{"compound": "CaCu5-type SrPt5", "system": "+2.4% biaxial strain in the (10-10) plane", "method": "HSEsol", "lowest q = 0 optical phonon frequency ν_opt (minus sign if imaginary) [cm^-1]": 56.06}
{"compound": "AlB4P3As2", "space_group": "R3m", "system": "at 1.5 GPa", "method": "GFN1-xTB (tight binding)", "lowest q = 0 optical phonon frequency ν_opt (minus sign if imaginary) [cm^-1]": 45.90}
{"compound": "rhombohedral ordered In1.5Al0.5S3", "space_group": "R3, No. 146", "method": "r2SCAN", "lowest q = 0 optical phonon frequency ν_opt (minus sign if imaginary) [cm^-1]": 71.71}
{"compound": "rhombohedral Be3ZnS3Te", "space_group": "R3m, No. 160", "method": "HSE06", "lowest q = 0 optical phonon frequency ν_opt (minus sign if imaginary) [cm^-1]": 112.7}
{"compound": "cubic Ce3GaN", "space_group": "Pm-3m, No. 221", "method": "HISS", "remark": "doubtful", "lowest q = 0 optical phonon frequency ν_opt (minus sign if imaginary) [cm^-1]": 84.08}
{"compound": "Zr2CSn", "space_group": "R-3m", "method": "vdW-DF2", "lowest q = 0 optical phonon frequency ν_opt (minus sign if imaginary) [cm^-1]": 73.71}
{"compound": "HgB2C8N8", "space_group": "P-3m1", "system": "-1.5% biaxial strain in the (0001) plane", "method": "rVV10", "lowest q = 0 optical phonon frequency ν_opt (minus sign if imaginary) [cm^-1]": -34.99}
{"compound": "cubic RbBaHgBi", "space_group": "F-43m, No. 216", "method": "PBEsol", "lowest q = 0 optical phonon frequency ν_opt (minus sign if imaginary) [cm^-1]": 36.03, "refractive index difference ne − no": 0.000}
{"compound": "tetragonal CaAgO2", "space_group": "P4/mmm, No. 123", "method": "r2SCAN", "lowest q = 0 optical phonon frequency ν_opt (minus sign if imaginary) [cm^-1]": 11.74}
{"compound": "monoclinic TiHfTaGe6", "space_group": "P2, No. 3", "system": "at 4.5 GPa", "method": "PBEsol", "lowest q = 0 optical phonon frequency ν_opt (minus sign if imaginary) [cm^-1]": 84.49}
{"compound": "trigonal PtCu3Ag2", "space_group": "P-3m1, No. 164", "system": "on the lattice of NiCu3Ag2", "method": "r2SCAN", "lowest q = 0 optical phonon frequency ν_opt (minus sign if imaginary) [cm^-1]": 47.01}
{"compound": "rhombohedral V2WTa2", "space_group": "R-3m, No. 166", "method": "PBEsol", "lowest q = 0 optical phonon frequency ν_opt (minus sign if imaginary) [cm^-1]": 128.6, "phonon-induced electrical resistivity parallel to the basal plane at room temperature [uOhm cm]": 17.03, "c-axis resistivity due to electron-phonon scattering at room temperature [uOhm cm]": 16.84, "electron-phonon interaction constant lambda": 0.772, "electron mean free path at room temperature [nm]": 3.389}
{"compound": "monoclinic ordered Sn0.75Ge0.25Se", "space_group": "Pm, No. 6", "system": "-2.25% uniaxial strain along [010], other dimensions held", "method": "rVV10", "lowest q = 0 optical phonon frequency ν_opt (minus sign if imaginary) [cm^-1]": 26.55}
{"compound": "Cs2SeI4", "space_group": "I4/mmm", "system": "+2.4% biaxial strain in the (001) plane, other dimensions held", "method": "optB88-vdW", "lowest q = 0 optical phonon frequency ν_opt (minus sign if imaginary) [cm^-1]": 13.91}
{"compound": "tetragonal AgY2AsTe2", "space_group": "I-4m2, No. 119", "system": "on the lattice of AgIn2AsTe2", "method": "PET-MAD-S 1.6 (machine-learned potential)", "lowest q = 0 optical phonon frequency ν_opt (minus sign if imaginary) [cm^-1]": -29.54}
{"compound": "tetragonal TiGeO4", "space_group": "I-4m2, No. 119", "system": "-3.6% biaxial strain in the (110) plane", "method": "SG4", "lowest q = 0 optical phonon frequency ν_opt (minus sign if imaginary) [cm^-1]": 168.4, "mean clamped-ion dielectric constant": 5.294, "directionally averaged long-wavelength refractive index": 2.301}